Q: What does r2SCAN give for Bi2SmO4Br (P4/mmm, tetragonal)?
A: The rms displacement at 298 K (Br, c) is 0.130 Å and the rms displacement at 298 K (Br, perpendicular to c) is 0.123 Å.

Q: What does r2SCAN give for Cu3GeO10P2 (P21/m, monoclinic)?
A: The rms displacement at 298 K (Cu, a) is 0.113 Å, the rms displacement at 298 K (Cu, b) is 0.076 Å, the rms displacement at 298 K (Cu, c) is 0.101 Å, the rms displacement at 298 K (Ge, a) is 0.072 Å, the rms displacement at 298 K (Ge, b) is 0.070 Å and the rms displacement at 298 K (Ge, c) is 0.068 Å.

Q: What does r2SCAN give for AlGaZnSe4 (I-4, tetragonal)?
A: The rms displacement at 298 K (Zn, c) is 0.116 Å, the rms displacement at 298 K (Zn, perpendicular to c) is 0.110 Å, the rms displacement at 298 K (Ga, c) is 0.100 Å, the rms displacement at 298 K (Ga, perpendicular to c) is 0.097 Å, the rms displacement at 298 K (Al, c) is 0.092 Å and the rms displacement at 298 K (Al, perpendicular to c) is 0.103 Å.

Task: estimate the r2SCAN result for PtCaSr2O6 (P21/c, monoclinic).
Answer: rms displacement at 298 K (Pt, a) 0.059 Å, rms displacement at 298 K (Pt, b) 0.059 Å, rms displacement at 298 K (Pt, c) 0.057 Å, rms displacement at 298 K (O, a) 0.096 Å, rms displacement at 298 K (O, b) 0.098 Å and rms displacement at 298 K (O, c) 0.097 Å

Q: What does r2SCAN give for GaKPH (P3m1, trigonal)?
A: The rms displacement at 298 K (K, c) is 0.164 Å, the rms displacement at 298 K (K, perpendicular to c) is 0.137 Å, the rms displacement at 298 K (Ga, c) is 0.110 Å, the rms displacement at 298 K (Ga, perpendicular to c) is 0.096 Å, the rms displacement at 298 K (P, c) is 0.136 Å and the rms displacement at 298 K (P, perpendicular to c) is 0.087 Å.

Task: estimate the r2SCAN result for LaMg2TaN4 (Pmn21).
Answer: rms displacement at 298 K (Ta, a) 0.059 Å, rms displacement at 298 K (Ta, b) 0.066 Å, rms displacement at 298 K (Ta, c) 0.069 Å, rms displacement at 298 K (N, a) 0.081 Å, rms displacement at 298 K (N, b) 0.086 Å and rms displacement at 298 K (N, c) 0.089 Å

Task: estimate the r2SCAN result for Al4Mg2Si5O18 (Cccm, orthorhombic).
Answer: rms displacement at 298 K (Mg, a) 0.073 Å, rms displacement at 298 K (Mg, b) 0.071 Å, rms displacement at 298 K (Mg, c) 0.084 Å, rms displacement at 298 K (Al, a) 0.068 Å, rms displacement at 298 K (Al, b) 0.071 Å and rms displacement at 298 K (Al, c) 0.070 Å

Task: estimate the r2SCAN result for GaInMg3O6 (R3m, rhombohedral).
Answer: rms displacement at 298 K (O, c) 0.077 Å and rms displacement at 298 K (O, perpendicular to c) 0.076 Å

Q: What does r²SCAN+U give for Ca2CrO4Cl (Pbcm)?
A: The rms displacement at 298 K (Cl, a) is 0.126 Å, the rms displacement at 298 K (Cl, b) is 0.136 Å, the rms displacement at 298 K (Cl, c) is 0.104 Å, the rms displacement at 298 K (O, a) is 0.094 Å, the rms displacement at 298 K (O, b) is 0.093 Å and the rms displacement at 298 K (O, c) is 0.098 Å.

Q: What does r2SCAN give for Sr(OH)2 (Pnma)?
A: The rms displacement at 298 K (H, a) is 0.144 Å, the rms displacement at 298 K (H, b) is 0.225 Å and the rms displacement at 298 K (H, c) is 0.172 Å.

Q: What does r2SCAN give for BaOHBr (Pnma, orthorhombic)?
A: The rms displacement at 298 K (H, a) is 0.212 Å, the rms displacement at 298 K (H, b) is 0.321 Å, the rms displacement at 298 K (H, c) is 0.206 Å, the rms displacement at 298 K (Br, a) is 0.141 Å, the rms displacement at 298 K (Br, b) is 0.154 Å and the rms displacement at 298 K (Br, c) is 0.155 Å.

Q: What does r2SCAN give for TiSc2CaO6 (R3, rhombohedral)?
A: The rms displacement at 298 K (Ca, c) is 0.090 Å, the rms displacement at 298 K (Ca, perpendicular to c) is 0.078 Å, the rms displacement at 298 K (Sc, c) is 0.070 Å, the rms displacement at 298 K (Sc, perpendicular to c) is 0.067 Å, the rms displacement at 298 K (Ti, c) is 0.067 Å and the rms displacement at 298 K (Ti, perpendicular to c) is 0.064 Å.

Task: estimate the r2SCAN result for HfZrTiPd4As4 (Pm).
Answer: rms displacement at 298 K (As, a) 0.078 Å, rms displacement at 298 K (As, b) 0.073 Å and rms displacement at 298 K (As, c) 0.075 Å

Task: estimate the r²SCAN+rVV10 result for CH3NH3F (R3m).
Answer: rms displacement at 298 K (C, c) 0.186 Å, rms displacement at 298 K (C, perpendicular to c) 0.224 Å, rms displacement at 298 K (H, c) 0.235 Å, rms displacement at 298 K (H, perpendicular to c) 0.258 Å, rms displacement at 298 K (N, c) 0.186 Å and rms displacement at 298 K (N, perpendicular to c) 0.160 Å

Q: What does r²SCAN+U give for Ga2NiGeO6 (C2/c, monoclinic)?
A: The rms displacement at 298 K (Ni, a) is 0.069 Å, the rms displacement at 298 K (Ni, b) is 0.060 Å, the rms displacement at 298 K (Ni, c) is 0.059 Å, the rms displacement at 298 K (Ga, a) is 0.062 Å, the rms displacement at 298 K (Ga, b) is 0.065 Å and the rms displacement at 298 K (Ga, c) is 0.061 Å.

Task: estimate the r2SCAN result for HfTiN2 (P4/mmm).
Answer: rms displacement at 298 K (Hf, c) 0.053 Å, rms displacement at 298 K (Hf, perpendicular to c) 0.047 Å, rms displacement at 298 K (Ti, c) 0.062 Å, rms displacement at 298 K (Ti, perpendicular to c) 0.077 Å, rms displacement at 298 K (N, c) 0.060 Å and rms displacement at 298 K (N, perpendicular to c) 0.061 Å

Task: estimate the r²SCAN+U result for cryolite-type NiNa3F6.
Answer: rms displacement at 298 K (Na, a) 0.125 Å, rms displacement at 298 K (Na, b) 0.114 Å, rms displacement at 298 K (Na, c) 0.139 Å, rms displacement at 298 K (Ni, a) 0.087 Å, rms displacement at 298 K (Ni, b) 0.083 Å and rms displacement at 298 K (Ni, c) 0.089 Å

Task: estimate the r2SCAN result for lanarkite-type Pb2O5Se.
Answer: rms displacement at 298 K (Pb, a) 0.114 Å, rms displacement at 298 K (Pb, b) 0.136 Å, rms displacement at 298 K (Pb, c) 0.118 Å, rms displacement at 298 K (Se, a) 0.094 Å, rms displacement at 298 K (Se, b) 0.126 Å and rms displacement at 298 K (Se, c) 0.114 Å

Q: What does r2SCAN give for ScNiAl2 (Cmcm)?
A: The rms displacement at 298 K (Al, a) is 0.075 Å, the rms displacement at 298 K (Al, b) is 0.082 Å and the rms displacement at 298 K (Al, c) is 0.070 Å.

Q: What does r2SCAN give for LaRh(BO3)2 (R-3)?
A: The rms displacement at 298 K (O, c) is 0.111 Å and the rms displacement at 298 K (O, perpendicular to c) is 0.087 Å.

Q: What does r2SCAN give for CaFe2P2 (I4/mmm)?
A: The rms displacement at 298 K (Ca, c) is 0.103 Å, the rms displacement at 298 K (Ca, perpendicular to c) is 0.096 Å, the rms displacement at 298 K (Fe, c) is 0.097 Å, the rms displacement at 298 K (Fe, perpendicular to c) is 0.071 Å, the rms displacement at 298 K (P, c) is 0.095 Å and the rms displacement at 298 K (P, perpendicular to c) is 0.081 Å.

Q: What does r2SCAN give for Sr3B2O6 (R-3c, rhombohedral)?
A: The rms displacement at 298 K (Sr, c) is 0.112 Å, the rms displacement at 298 K (Sr, perpendicular to c) is 0.083 Å, the rms displacement at 298 K (B, c) is 0.106 Å, the rms displacement at 298 K (B, perpendicular to c) is 0.083 Å, the rms displacement at 298 K (O, c) is 0.140 Å and the rms displacement at 298 K (O, perpendicular to c) is 0.088 Å.

Q: What does r²SCAN+rVV10 give for Eu2RbBr5 (I4/mcm, tetragonal)?
A: The rms displacement at 298 K (Rb, c) is 0.144 Å, the rms displacement at 298 K (Rb, perpendicular to c) is 0.167 Å, the rms displacement at 298 K (Eu, c) is 0.147 Å, the rms displacement at 298 K (Eu, perpendicular to c) is 0.112 Å, the rms displacement at 298 K (Br, c) is 0.139 Å and the rms displacement at 298 K (Br, perpendicular to c) is 0.131 Å.

Task: estimate the r2SCAN result for CaLaMgAl2Si3O12(OH) (P21/m).
Answer: rms displacement at 298 K (Ca, a) 0.092 Å, rms displacement at 298 K (Ca, b) 0.089 Å, rms displacement at 298 K (Ca, c) 0.070 Å, rms displacement at 298 K (La, a) 0.070 Å, rms displacement at 298 K (La, b) 0.085 Å and rms displacement at 298 K (La, c) 0.067 Å

Task: estimate the r²SCAN+rVV10 result for Mn(SCN)2 (C2/m).
Answer: rms displacement at 298 K (Mn, a) 0.119 Å, rms displacement at 298 K (Mn, b) 0.153 Å, rms displacement at 298 K (Mn, c) 0.167 Å, rms displacement at 298 K (C, a) 0.115 Å, rms displacement at 298 K (C, b) 0.140 Å and rms displacement at 298 K (C, c) 0.143 Å

Q: What does r²SCAN+U give for Sr5Cr3O12F (P21)?
A: The rms displacement at 298 K (Sr, a) is 0.103 Å, the rms displacement at 298 K (Sr, b) is 0.086 Å, the rms displacement at 298 K (Sr, c) is 0.104 Å, the rms displacement at 298 K (Cr, a) is 0.082 Å, the rms displacement at 298 K (Cr, b) is 0.082 Å and the rms displacement at 298 K (Cr, c) is 0.083 Å.

Q: What does r2SCAN give for LiSiB6 (Cmce, orthorhombic)?
A: The rms displacement at 298 K (Li, a) is 0.190 Å, the rms displacement at 298 K (Li, b) is 0.115 Å, the rms displacement at 298 K (Li, c) is 0.085 Å, the rms displacement at 298 K (Si, a) is 0.054 Å, the rms displacement at 298 K (Si, b) is 0.054 Å and the rms displacement at 298 K (Si, c) is 0.052 Å.

Task: estimate the r2SCAN result for Ag2KPS4 (I-42m, tetragonal).
Answer: rms displacement at 298 K (S, c) 0.152 Å and rms displacement at 298 K (S, perpendicular to c) 0.122 Å

Q: What does r²SCAN+U give for ilmenite-type MnGeO3?
A: The rms displacement at 298 K (Mn, c) is 0.078 Å, the rms displacement at 298 K (Mn, perpendicular to c) is 0.076 Å, the rms displacement at 298 K (Ge, c) is 0.064 Å, the rms displacement at 298 K (Ge, perpendicular to c) is 0.056 Å, the rms displacement at 298 K (O, c) is 0.076 Å and the rms displacement at 298 K (O, perpendicular to c) is 0.070 Å.

Task: estimate the r2SCAN result for GaCoMn2 (Imm2, orthorhombic).
Answer: rms displacement at 298 K (Ga, a) 0.074 Å, rms displacement at 298 K (Ga, b) 0.078 Å and rms displacement at 298 K (Ga, c) 0.080 Å

Q: What does r²SCAN+U give for Bi2FeAlO6 (R3)?
A: The rms displacement at 298 K (Bi, c) is 0.072 Å, the rms displacement at 298 K (Bi, perpendicular to c) is 0.087 Å, the rms displacement at 298 K (Fe, c) is 0.072 Å, the rms displacement at 298 K (Fe, perpendicular to c) is 0.074 Å, the rms displacement at 298 K (Al, c) is 0.071 Å and the rms displacement at 298 K (Al, perpendicular to c) is 0.068 Å.

Q: What does r2SCAN give for CrSiAsO (Pmc21, orthorhombic)?
A: The rms displacement at 298 K (As, a) is 0.083 Å, the rms displacement at 298 K (As, b) is 0.081 Å, the rms displacement at 298 K (As, c) is 0.081 Å, the rms displacement at 298 K (O, a) is 0.088 Å, the rms displacement at 298 K (O, b) is 0.090 Å and the rms displacement at 298 K (O, c) is 0.084 Å.